Computed values

1. TaN [P-6m2], free-standing 0.73 nm thick (11-20) film, 5 ML thick: RPBE on rescaled r2SCAN geometries (remark: not checked against measurements) per-atom excess energy E_exc vs. bulk (0 K) 0.526 eV/atom, (E − E_bulk)/A at 0 K (A the nominal surface area) 2.82 J/m^2
2. dissociative (e,2e) reaction of gas-phase WBr2 leading to neutral WBr and the Br⁺ ion: CCSD(T)//ωB97X-D3(BJ) (remark: not checked against measurements) thermochemical threshold at 0 K 15.54 eV
3. Pd on Mo's site in free-standing monolayer 2H-MoSe2: HSE06 (remark: such sites, shapes and spins missed their lab check) Bader (QTAIM) charge of the Pd atom, q = -1 0.10 e, nearest-neighbour Pd–Se distance in charge state -2 2.42 Å, Bader (QTAIM) charge of the Pd atom, q = -2 0.10 e
4. pair of neutral Cd and Lu atoms in vacuum, lowest-energy state found, with respect to the isolated atoms: scalar-relativistic MP2 (remark: not checked against measurements) E_int at R = 0.45 Å 5299.4 eV, E_int at R = 1 Å 244.5 eV, E_int at R = 1.1 Å 156.1 eV, E_int at R = 1.2 Å 101.8 eV, E_int at R = 1.3 Å 67.33 eV, E_int at R = 1.4 Å 44.93 eV
5. antipolar orthorhombic (Pbca) HfO2 with Si on 6.25% of the cation sites and uncompensated vacancies on 3.12% of the O sites, stress-free, one quasi-random Hf30Si2O62 cell: r2SCAN+rVV10 (remark: not checked against measurements) pseudocubic lattice parameter, shortest axis 4.969 Å, intermediate edge length of the pseudocubic cell 5.050 Å, longest pseudocubic lattice constant 5.197 Å
6. perovskite BaTiO3, (001) film clamped to the lattice of SrMoO3, space group Cm, pseudocubic axes a ≤ b: PBEsol on r2SCAN+rVV10 geometries (remark: not checked against measurements) mean Born effective charge Z*_aa of O -3.15 e, average Born dynamical charge of O along b -3.15 e, site-averaged BEC of O along c -2.81 e
7. wurtzite GaN [P63mc], Ge on Ga's site next to interstitial H, net spin 0 μB at charge +2 and 1 μB at charge +1, in a metastable form at charge +2: r2SCAN (remark: one charge is never the lowest (negative U); the pair isn't bound at some charges; such barriers missed their lab check, and real ones can be far lower) classical hole-capture energy barrier from the crossing of the configuration-coordinate curves, initial charge +1 0.09 eV
8. interstitial O in amorphous In2O3, at a site where it rests at charge 0 as a peroxide ion, with O bonded to In at 2.12 Å, In at 2.20 Å, and O bonded to In at 2.17 Å, In at 2.21 Å: HSE06 (remark: a learned potential made the glass; not checked against measurements, and a related check on crystals missed; a single hole may be bound too weakly; one site in one model) effective electron–electron correlation energy U -0.82 eV
9. the reaction cyclo[C(O)CH2CHCHCHCH2CH2CH]* → cyclo[C(O)CH2CHCHCHCHCH2CH]* + H* on Cu(111): rev-vdW-DF2 d_TS(C-H), breaking bond 1.62 Å, imaginary frequency of the transition state (magnitude, rigid slab) 911 1/cm, transition-state net Bader charge of the adsorbate -0.83 e, zero-point energy correction to the forward activation energy -0.18 eV
10. diamond cubic Si [Fd-3m], Zn on Si's site next to interstitial Fe, charge -1, spin 3/2, about C3v symmetry, nucleus: Si with 4 Si at 2.35 to 2.36 Å, 4.61 Å from the atom with the most spin, mean of 3 alike: HSE06 (remark: the isotropic part lacks core polarization) eigenvalue of A(²⁹Si) closest to zero -2.36 MHz, ²⁹Si principal hyperfine coupling constant (intermediate in magnitude) -2.49 MHz, ²⁹Si principal hyperfine coupling constant of largest magnitude -3.53 MHz
11. reactant complex of the gas-phase oxidative addition WCp2 + SiH2Cl2 → WH(SiHCl2)Cp2, total spin 1: ωB97X-D3(BJ) ΔS(298 K, 1 bar) relative to separated reactants -141.7 J/(mol K), Hirshfeld group charge Q of the atoms originating from the first reactant -0.02 e, α minus β electron population on the first reactant's atoms 1.98
12. amorphous ternary oxide containing indium and zinc in a mole ratio of 1 to 1, O atom (bonded to 3 In and 1 Zn; 2.80 Å from the defect) at an O vacancy (charge 0; the missing O was bonded to 2 In and 2 Zn; nearest metals Zn at 1.6 Å, In at 2.0 Å, Zn at 2.1 Å, In at 2.3 Å and Zn at 3.4 Å): r2SCAN (remark: such values missed their lab check; a learned potential made the glass; it may ionize in a larger cell) C_Q(¹⁷O) -2.69 MHz, quadrupolar asymmetry 0.83
13. bare TiN(100), reaction RuO4 → RuO3* + O* at a full inhibitor layer of CF3COOH (bound by CF3COOH → C2O2F3* + ½ H2; 5.6 per nm²), 1.78 nm² cell, gas at 10 Pa: transition-state theory on r2SCAN+rVV10 (remark: not checked against measurements; from a constrained structure, not a true saddle; its electronic state is in doubt; other bonds change too; the inhibitors move aside, over an unknown barrier; the product can fall back, so it assumes a further step that takes 1 s; the top may be a constrained point on the way into the layer; with estimated vibrations) log10 of net reaction events per site per second at 150 °C, disregarding competing reactions -14.1, log10 of net reaction events per site per second at 250 °C, disregarding competing reactions -11.4, log10 of net reaction events per site per second at 350 °C, disregarding competing reactions -11.0
14. monoclinic HfO2 [P2_1/c], V_O–F_O complex, O sites: CN = 4 to Hf, d_avg = 2.20 Å, and CN = 3 to Hf, d_avg = 2.08 Å, M = 0 μB (q = +1), 1 μB (q = 0): HISS (remark: such barriers missed their lab check, and real ones can be far lower) classical activation energy for electron capture at charge +1, from the CC diagram 0.00 eV, non-radiative electron-capture barrier by Marcus theory, starting from charge state +1 0.00 eV
15. an isolated pair of neutral He and Mo atoms, lowest electronic state found, spin-unrestricted: scalar-relativistic r2SCAN difference between the numbers of majority- and minority-spin electrons at 0.3 Å 4, difference between the numbers of majority- and minority-spin electrons at 0.35 Å 4, difference between the numbers of majority- and minority-spin electrons at 0.4 Å 4, difference between the numbers of majority- and minority-spin electrons at 0.45 Å 2, difference between the numbers of majority- and minority-spin electrons at 0.5 Å 2, difference between the numbers of majority- and minority-spin electrons at 0.6 Å 2
16. NiSi2, (021) surface, fluorite structure, unreconstructed, terrace ending in a whole Si-Ni-Si layer, vicinal to (111), second lowest-energy edge termination in PBEsol at midway chemical potentials, whose least coordinated atom is Ni with 4 neighbours, with 1 fewer Si atom per period than the crystal and its terraces would have: RPBE on rescaled PBEsol geometries (remark: not checked against measurements) E_vac − E_F 4.32 eV
17. gas-phase DEA pathway of HfCl(NH2)3 with HfCl(NH2)2⁻ as the ionic fragment and NH2 as the neutral fragment: PBE0-D3(BJ)//ωB97X-D3(BJ) (remark: not checked against measurements) thermochemical threshold at 0 K 4.01 eV
18. defect complex of an oxygen vacancy and an added nitrogen atom near the a-Al2O3/a-InGaZnO4 heterointerface, within non-crystalline Al2O3, 1.2 Å from interface no. 1: HISS (remark: one site in one model; a metastable level in HSE06; the glass itself may hold the carrier; includes a wider rearrangement of the stack; the same calculation in HSE06 missed its lab check) (+1/0) charge transition level above the a-InGaZnO4 VBM 0.93 eV
19. gas-phase reaction Y(OtBu)3 → Y(OtBu)2 + OtBu: PBE0-D3(BJ) Y-O bond length to the leaving ligand in the reactant 2.025 Å, Wiberg-Mayer bond order to the leaving group (total) 0.89, relaxed force constant of the dissociating bond 291 N/m, QTAIM charge of the leaving ligand in the reactant -0.74 e, non-ZPE-corrected dissociation energy to fragments in their unrelaxed geometries 461 kJ/mol
20. gas-phase dissociative ionization e⁻ + NiCl2(py) → NiCl(py) + Cl⁺ + 2 e⁻, py: pyridine: r2SCAN-D4//ωB97X-D3(BJ) (remark: not checked against measurements) thermochemical threshold at 0 K 16.57 eV
21. gas-phase dissociation LaCl2(SMe)⁻ → LaCl2 + SMe⁻: ωB97M-V//ωB97X-D3(BJ) (remark: not checked against measurements) E_diss at 0 K 3.20 eV
22. non-crystalline In–Ga–Zn oxide with [In]:[Ga]:[Zn] = 1:2:1, In atom (with a share of the trapped electrons; neighbours O at 2.12, 2.16, 2.18 and 2.46 Å; nearest metal Ga at 2.67 Å; 1.44 Å from the defect) at an O vacancy (charge 0; the missing O was bonded to 1 In, 2 Ga and 1 Zn; nearest metals In at 1.4 Å, Ga at 1.8 Å, Zn at 2.5 Å, Ga at 2.5 Å and Ga at 3.5 Å): LAK on r2SCAN geometries (remark: such values missed their lab check, which had only other elements; a learned potential made the glass) ¹¹⁵In quadrupolar coupling constant C_Q 304 MHz, quadrupolar asymmetry 0.74
23. Os [P6_3/mmc], free-standing 3.09 nm thick (10-10) film, 26 atomic layers, both surfaces Os-terminated and cleaved 0.79 Å above the next layer, T = 300 K, transport along [0001]: RPBE on rescaled r2SCAN geometries (remark: not checked against measurements; functionals differ widely on its moments) ballistic conductance per unit width 39.6 G₀/nm, ballistic conductance normalised to cross-sectional area 0.987 ×10¹⁵ S/m², bulk-normalized ballistic conductance per area 0.698, ratio of electrical conductivity to that of the bulk for a common constant relaxation time 0.528, majority-spin ballistic conductance fraction G_maj/(G_maj + G_min) 51 %
24. gaseous W(SiMe3)F5: PBE0-D3(BJ) coordination bond length W-Si, central atom to ligand 2.618 Å, minimum W-F distance from the central atom to a ligand 1.844 Å, longest W–F distance from central atom to ligand 1.870 Å, central W atomic charge from intrinsic atomic orbitals 2.06 e, QTAIM charge on the central W 2.59 e